Computed values

| compound | system | functional | remark | result |
|---|---|---|---|---|
| a-In–Ga–Zn–O with cation ratio In:Ga:Zn = 2:3:1 | In atom (neighbours O at 2.07, 2.10, 2.17, 2.19 and 2.44 Å; nearest metal Ga at 3.13 Å; 2.13 Å from the defect) at an O vacancy (charge +1; the missing O was bonded to 1 In and 2 Ga; nearest metals Ga at 1.8 Å, In at 2.1 Å, Ga at 2.6 Å, Ga at 3.4 Å and Ga at 3.7 Å) | LAK on r2SCAN geometries | a learned potential made the glass; this form is never the stable one in HSE06 | s contribution to the local spin moment in the PAW sphere 0.052 electrons; p-electron spin moment of the atom within its PAW sphere 0.038 electrons; atomic d spin population ρd within the PAW radius 0.007 electrons |
| a-GaZnO (Ga:Zn = 1:5) | O atom (neighbours Zn at 1.89 Å (which has 2 O), Zn at 1.97 Å (4 O), Zn at 2.00 Å (4 O), Zn at 2.12 Å (4 O); 3.31 Å from the defect) at an O vacancy (charge +1; the missing O was bonded to 4 Zn; nearest metals Zn at 1.7 Å, Zn at 1.9 Å, Zn at 2.1 Å, Zn at 2.5 Å and Zn at 3.4 Å) | LAK on r2SCAN geometries | a learned potential made the glass; this form is never the stable one in HSE06 | s contribution to the local spin moment in the PAW sphere 0.004 electrons; p-electron spin moment of the atom within its PAW sphere 0.076 electrons |
| amorphous InGaZnO4 | O atom (neighbours Zn at 2.09 Å (which has 4 O), In at 2.10 Å (4 O), In at 2.29 Å (6 O), In at 2.34 Å (6 O); H at 2.17 Å; 2.17 Å from the defect) at interstitial H (charge 0; as H on metal; nearest metals Zn at 1.7 Å, In at 2.1 Å, In at 2.7 Å, In at 3.1 Å and Ga at 3.3 Å) | r²SCAN | a learned potential made the glass; the structure isn't a minimum in HSE06; this form is never the stable one in HSE06 | s contribution to the local spin moment in the PAW sphere 0.007 electrons; p-electron spin moment of the atom within its PAW sphere 0.167 electrons |
| a-InZnO (In:Zn = 1:5) | Zn atom (neighbours O at 1.86, 1.91, 1.98 and 2.09 Å; H at 1.81 Å; nearest metal In at 2.90 Å; 1.81 Å from the defect) at interstitial H (charge 0; as H on metal; nearest metals Zn at 1.8 Å, In at 2.0 Å, Zn at 2.8 Å, Zn at 2.9 Å and Zn at 3.0 Å) | r²SCAN | a learned potential made the glass; the structure isn't a minimum in HSE06; this form is never the stable one in HSE06 | s contribution to the local spin moment in the PAW sphere -0.012 electrons; p-electron spin moment of the atom within its PAW sphere -0.007 electrons; atomic d spin population ρd within the PAW radius 0.073 electrons |
| amorphous In-Ga oxide (In:Ga = 1:1) | O atom (neighbours Ga at 1.91 Å (which has 5 O), In at 2.10 Å (4 O), In at 2.22 Å (6 O), In at 2.31 Å (6 O); 3.32 Å from the defect) at an O vacancy (charge +1; the missing O was bonded to 1 In and 2 Ga; nearest metals Ga at 1.7 Å, In at 1.9 Å, Ga at 2.6 Å, Ga at 3.3 Å and In at 3.4 Å) | r²SCAN | a learned potential made the glass; this form is never the stable one in HSE06 | s contribution to the local spin moment in the PAW sphere 0.003 electrons; p-electron spin moment of the atom within its PAW sphere 0.053 electrons |
| a-InZnO (In:Zn = 1:3) | O atom (neighbours Zn at 2.02 Å (which has 4 O), Zn at 2.03 Å (4 O), Zn at 2.10 Å (4 O), Zn at 2.14 Å (4 O), Zn at 2.29 Å (5 O); H at 2.13 Å; 2.13 Å from the defect) at interstitial H (charge 0; as H on metal; nearest metals Zn at 1.7 Å, Zn at 2.0 Å, Zn at 2.0 Å, Zn at 2.7 Å and Zn at 3.1 Å) | r²SCAN | a learned potential made the glass; the structure isn't a minimum in HSE06; this form is never the stable one in HSE06 | s contribution to the local spin moment in the PAW sphere 0.005 electrons; p-electron spin moment of the atom within its PAW sphere 0.149 electrons |
| a-InGaO (In:Ga = 3:1) | O atom (neighbours In at 2.09 Å (which has 4 O), In at 2.10 Å (5 O), In at 2.27 Å (6 O), In at 2.52 Å (6 O); 2.82 Å from the defect) at an O vacancy (charge +1; the missing O was bonded to 4 In; nearest metals In at 2.0 Å, In at 2.3 Å, In at 2.6 Å, In at 3.4 Å and In at 3.9 Å) | r²SCAN | a learned potential made the glass; it may ionize in a larger cell; this form is never the stable one in HSE06 | s contribution to the local spin moment in the PAW sphere 0.006 electrons; p-electron spin moment of the atom within its PAW sphere 0.041 electrons |
| a-In–Ga–Zn–O with cation ratio In:Ga:Zn = 10:1:1 | In atom (neighbours O at 2.14, 2.16, 2.17, 2.18, 2.18 and 2.39 Å; nearest metal Ga at 3.02 Å; 5.08 Å from the defect) at an O vacancy (charge +1; the missing O was bonded to 3 In; nearest metals In at 1.7 Å, In at 2.2 Å, In at 2.3 Å, In at 3.2 Å and In at 3.6 Å) | HSE06 on r2SCAN geometries | a learned potential made the glass; this form is never the stable one in HSE06 | s contribution to the local spin moment in the PAW sphere 0.002 electrons; p-electron spin moment of the atom within its PAW sphere 0.001 electrons; atomic d spin population ρd within the PAW radius 0.001 electrons |
| a-In–Ga–Zn–O with cation ratio In:Ga:Zn = 1:1:2 | Zn atom (neighbours O at 2.03, 2.03, 2.07, 2.19 and 2.23 Å; H at 1.78 Å; nearest metal In at 3.13 Å; 1.78 Å from the defect) at interstitial H (charge 0; as H on metal; nearest metals Zn at 1.8 Å, Ga at 2.7 Å, Zn at 2.9 Å, In at 2.9 Å and In at 3.2 Å) | HSE06 on r2SCAN geometries | a learned potential made the glass; the structure isn't a minimum in HSE06; this form is never the stable one in HSE06 | s contribution to the local spin moment in the PAW sphere 0.004 electrons; p-electron spin moment of the atom within its PAW sphere 0.021 electrons; atomic d spin population ρd within the PAW radius 0.049 electrons |
| amorphous In-Ga-Zn oxide (In:Ga:Zn = 4:2:3) | O atom (neighbours Zn at 2.16 Å (which has 5 O), In at 2.18 Å (5 O), In at 2.20 Å (5 O), In at 2.26 Å (5 O); 2.82 Å from the defect) at an O vacancy (charge +1; the missing O was bonded to 4 In; nearest metals In at 2.2 Å, In at 2.3 Å, In at 2.4 Å, In at 2.5 Å and In at 3.2 Å) | r²SCAN | a learned potential made the glass; it may ionize in a larger cell; this form is never the stable one in HSE06 | s contribution to the local spin moment in the PAW sphere 0.008 electrons; p-electron spin moment of the atom within its PAW sphere 0.030 electrons |
| a-GaZnO (Ga:Zn = 1:1) | Ga atom (neighbours O at 1.84, 1.85, 1.87 and 1.89 Å; nearest metal Ga at 3.02 Å; 4.6 Å from the defect) at an O vacancy (charge +1; the missing O was bonded to 1 Ga and 2 Zn; nearest metals Ga at 1.6 Å, Zn at 1.9 Å, Zn at 1.9 Å, Zn at 3.4 Å and Zn at 3.5 Å) | LAK on r2SCAN geometries | a learned potential made the glass; this form is never the stable one in HSE06 | s contribution to the local spin moment in the PAW sphere 0.004 electrons; p-electron spin moment of the atom within its PAW sphere 0.003 electrons; atomic d spin population ρd within the PAW radius 0.001 electrons |
| amorphous In-Ga-Zn oxide (In:Ga:Zn = 5:1:3) | In atom (neighbours O at 2.05, 2.08, 2.11, 2.17 and 2.26 Å; nearest metal Zn at 3.23 Å; 4.68 Å from the defect) at an O vacancy (charge +1; the missing O was bonded to 1 In, 1 Ga and 1 Zn; nearest metals Ga at 1.6 Å, Zn at 1.7 Å, In at 2.3 Å, Zn at 3.4 Å and In at 3.5 Å) | r²SCAN | a learned potential made the glass; it may ionize in a larger cell; this form is never the stable one in HSE06 | s contribution to the local spin moment in the PAW sphere 0.004 electrons; p-electron spin moment of the atom within its PAW sphere 0.004 electrons; atomic d spin population ρd within the PAW radius 0.001 electrons |
| a-In–Ga–Zn–O with cation ratio In:Ga:Zn = 1:2:1 | In atom (neighbours O at 2.09, 2.09, 2.15, 2.18, 2.24 and 2.34 Å; nearest metal Ga at 2.96 Å; 5.2 Å from the defect) at an O vacancy (charge +1; the missing O was bonded to 1 In and 2 Ga; nearest metals Ga at 1.7 Å, In at 2.7 Å, Ga at 2.9 Å, Ga at 3.0 Å and Zn at 3.1 Å) | LAK on r2SCAN geometries | a learned potential made the glass; this form is never the stable one in HSE06 | s contribution to the local spin moment in the PAW sphere 0.001 electrons; p-electron spin moment of the atom within its PAW sphere 0.001 electrons; atomic d spin population ρd within the PAW radius 0.001 electrons |
| a-GaZnO (Ga:Zn = 5:1) | Ga atom (neighbours O at 1.82, 1.85, 1.92, 1.98 and 2.20 Å; nearest metal Ga at 2.73 Å; 3.27 Å from the defect) at an O vacancy holding one H (charge 0; as H on metal; the missing O was bonded to 2 Ga and 2 Zn; nearest metals Zn at 1.8 Å, Ga at 1.9 Å, Zn at 2.2 Å, Ga at 2.3 Å and Ga at 3.2 Å) | r²SCAN | a learned potential made the glass; this form is never the stable one in HSE06 | s contribution to the local spin moment in the PAW sphere -0.002 electrons; p-electron spin moment of the atom within its PAW sphere -0.003 electrons; atomic d spin population ρd within the PAW radius 0.000 electrons |
| amorphous Ga-Zn oxide (Ga:Zn = 1:2) | Ga atom (neighbours O at 1.86, 1.86, 1.87 and 1.89 Å; nearest metal Zn at 3.01 Å; 2.33 Å from the defect) at an O vacancy (charge +1; the missing O was bonded to 2 Ga and 1 Zn; nearest metals Zn at 1.8 Å, Ga at 1.9 Å, Ga at 2.3 Å, Zn at 2.8 Å and Ga at 3.4 Å) | r²SCAN | a learned potential made the glass; it may ionize in a larger cell; this form is never the stable one in HSE06 | s contribution to the local spin moment in the PAW sphere 0.004 electrons; p-electron spin moment of the atom within its PAW sphere 0.001 electrons; atomic d spin population ρd within the PAW radius 0.001 electrons |
| amorphous In2O3 | In atom (neighbours O at 2.09, 2.14, 2.15 and 2.23 Å; nearest metal In at 3.17 Å; 1.87 Å from the defect) with the most spin in its sphere at an O vacancy (charge +1; the missing O was bonded to 3 In; nearest metals In at 1.9 Å, In at 2.0 Å, In at 2.9 Å, In at 3.6 Å and In at 3.7 Å) | LAK on r2SCAN geometries | a learned potential made the glass; it may ionize in a larger cell; this form is never the stable one in HSE06 | s contribution to the local spin moment in the PAW sphere 0.080 electrons; p-electron spin moment of the atom within its PAW sphere 0.055 electrons; atomic d spin population ρd within the PAW radius 0.004 electrons |
| amorphous In-Ga-Zn oxide (In:Ga:Zn = 4:1:1) | In atom (neighbours O at 2.09, 2.10, 2.12, 2.17 and 2.33 Å; nearest metal Ga at 3.14 Å; 2.46 Å from the defect) at an O vacancy (charge +1; the missing O was bonded to 3 In and 2 Zn; nearest metals In at 2.4 Å, Zn at 2.4 Å, In at 2.5 Å, Zn at 2.5 Å and In at 2.6 Å) | LAK on r2SCAN geometries | a learned potential made the glass; it may ionize in a larger cell; this form is never the stable one in HSE06 | s contribution to the local spin moment in the PAW sphere 0.005 electrons; p-electron spin moment of the atom within its PAW sphere 0.000 electrons; atomic d spin population ρd within the PAW radius 0.002 electrons |
| a-InGaO (In:Ga = 1:2) | O atom (neighbours Ga at 1.83 Å (which has 4 O), Ga at 1.89 Å (3 O), Ga at 1.92 Å (5 O); 3.07 Å from the defect) at an O vacancy (charge +1; the missing O was bonded to 1 In and 3 Ga; nearest metals Ga at 1.8 Å, Ga at 1.8 Å, Ga at 2.3 Å, In at 2.8 Å and Ga at 3.1 Å) | LAK on r2SCAN geometries | a learned potential made the glass; this form is never the stable one in HSE06 | s contribution to the local spin moment in the PAW sphere 0.005 electrons; p-electron spin moment of the atom within its PAW sphere 0.044 electrons |
| amorphous In-Ga-Zn oxide (In:Ga:Zn = 2:1:2) | In atom (neighbours O at 2.16, 2.16, 2.16 and 2.19 Å; H at 1.96 and 2.18 Å; nearest metal Zn at 3.04 Å; 1.96 Å from the defect) at an O vacancy holding two H (charge +1; as two H on metals; the missing O was bonded to 3 In and 1 Zn; nearest metals In at 2.0 Å, Zn at 2.1 Å, In at 2.3 Å, In at 2.5 Å and Zn at 3.6 Å) | r²SCAN | a learned potential made the glass; the structure isn't a minimum in HSE06; this form is never the stable one in HSE06 | s contribution to the local spin moment in the PAW sphere -0.008 electrons; p-electron spin moment of the atom within its PAW sphere -0.003 electrons; atomic d spin population ρd within the PAW radius 0.009 electrons |
| a-In–Ga–Zn–O with cation ratio In:Ga:Zn = 2:2:1 | O atom (neighbours Ga at 1.88 Å (which has 4 O), Ga at 1.90 Å (5 O), Zn at 2.03 Å (5 O); H at 2.10 Å; 2.1 Å from the defect) at interstitial H (charge 0; as H on metal; nearest metals Zn at 1.7 Å, Ga at 1.9 Å, In at 2.9 Å, Ga at 3.1 Å and In at 3.1 Å) | LAK on r2SCAN geometries | a learned potential made the glass; the structure isn't a minimum in HSE06; this form is never the stable one in HSE06 | s contribution to the local spin moment in the PAW sphere 0.007 electrons; p-electron spin moment of the atom within its PAW sphere 0.147 electrons |
| a-In–Ga–Zn–O with cation ratio In:Ga:Zn = 1:3:6 | O atom (neighbours Zn at 1.86 Å (which has 4 O), Zn at 1.89 Å (3 O), Zn at 1.90 Å (4 O); 2.72 Å from the defect) at an O vacancy holding one H (charge 0; as H on metal; the missing O was bonded to 4 Zn; nearest metals Zn at 2.0 Å, Zn at 2.0 Å, Zn at 2.0 Å, Zn at 2.2 Å and Zn at 3.2 Å) | HSE06 on r2SCAN geometries | a learned potential made the glass; it may ionize in a larger cell; this form is never the stable one in HSE06 | s contribution to the local spin moment in the PAW sphere 0.004 electrons; p-electron spin moment of the atom within its PAW sphere 0.044 electrons |
| a-In–Ga–Zn–O with cation ratio In:Ga:Zn = 1:4:1 | Zn atom (neighbours O at 2.00, 2.01, 2.05, 2.07 and 2.30 Å; H at 1.75 Å; nearest metal Ga at 2.99 Å; 1.75 Å from the defect) at interstitial H (charge 0; as H on metal; nearest metals Zn at 1.7 Å, Ga at 2.1 Å, Ga at 2.6 Å, Ga at 2.7 Å and Ga at 3.1 Å) | r²SCAN | a learned potential made the glass; this form is never the stable one in HSE06 | s contribution to the local spin moment in the PAW sphere -0.001 electrons; p-electron spin moment of the atom within its PAW sphere 0.011 electrons; atomic d spin population ρd within the PAW radius 0.072 electrons |
| a-InGaO (In:Ga = 1:5) | H atom (neighbours Ga at 1.88 Å (which has 3 O), In at 2.38 Å (5 O); nearest O at 2.54 and 2.55 Å; H at 0.936 Å) at an O vacancy holding two H (charge +1; as H2; the missing O was bonded to 1 In and 2 Ga; nearest metals Ga at 1.9 Å, Ga at 2.2 Å, In at 2.4 Å, Ga at 3.3 Å and Ga at 3.6 Å) | r²SCAN | a learned potential made the glass; this form is never the stable one in HSE06 | s contribution to the local spin moment in the PAW sphere 0.070 electrons |
| amorphous Ga2O3 (a-Ga2O3) | Ga atom (neighbours O at 1.84, 1.90, 1.93 and 2.03 Å; nearest metal Ga at 3.11 Å; 1.94 Å from the defect) at an O vacancy holding one H (charge 0; as H on metal; the missing O was bonded to 3 Ga; nearest metals Ga at 1.8 Å, Ga at 1.8 Å, Ga at 1.9 Å, Ga at 3.1 Å and Ga at 3.7 Å) | LAK on r2SCAN geometries | a learned potential made the glass; this form is never the stable one in HSE06 | s contribution to the local spin moment in the PAW sphere 0.003 electrons; p-electron spin moment of the atom within its PAW sphere 0.003 electrons; atomic d spin population ρd within the PAW radius 0.001 electrons |